Simulation summary

Mn2Fe2AlB4 (space group Immm) by DFT-r2SCAN => ρ_calc 6.16 g/cm^3, energy relative to the most stable decomposition products 18 meV per atom, atomization energy per atom 5.27 eV atom⁻¹, density of states at the Fermi level 0.31 per eV per atom
BaReO3Cl3 (space group Cc) by r2SCAN+rVV10 => ρ_calc 4.45 g/cm^3, atomization energy per atom 4.87 eV atom⁻¹